tetragonal NbRu2 (space group I4/mmm, no. 139); DFT (PBEsol); incompressibility: 266 GPa
AgAlCl4 (space group I-4); SG4; incompressibility: 3 GPa
rhombohedral As2CdSn2 (space group R-3m, no. 166); DFT (PBEsol); incompressibility: 58 GPa
orthorhombic C4Hf3Ta (space group Pmmm, no. 47); PET-OMat-S (machine-learned potential); incompressibility: 250 GPa
monoclinic scandium orthoarsenate (space group P21/c, no. 14); DFT (PBEsol); incompressibility: 197 GPa
rhombohedral AlInO3 (space group R3c, no. 161); DFT (PBEsol); incompressibility: 181 GPa
orthorhombic CaClI3Rb2 (space group Immm, no. 71); DFT (PBEsol); incompressibility: 15 GPa
LiGaS2 (space group P-4m2); PET-MAD-S 1.6+D3(BJ) (machine-learned potential); incompressibility: 52 GPa
rhombohedral BaH2Pd (space group R-3m, no. 166); BEEF-vdW; incompressibility: 27 GPa
tetragonal Au2CoSc3 (space group P4/mmm, no. 123); DFT (PBEsol); incompressibility: 119 GPa
tetragonal CuNiSn4 (space group P4/mmm, no. 123); SevenNet-0 (machine-learned potential); incompressibility: 63 GPa
monoclinic O8P2SnSr (space group C2/m, no. 12); MACE-MPA-0 (machine-learned potential); incompressibility: 68 GPa
tetragonal IrMo7 (space group I4/mmm, no. 139); PET-OMat-S (machine-learned potential); incompressibility: 252 GPa
tetragonal Cl2Na4O (space group I4/mmm, no. 139); N12; incompressibility: 30 GPa
Ba2LaTaSe6 (space group R-3); MACE-MPA-0+D3(BJ) (machine-learned potential); incompressibility: 55 GPa
InB3N4 (space group P-43m); GFN1-xTB (tight binding); incompressibility: 249 GPa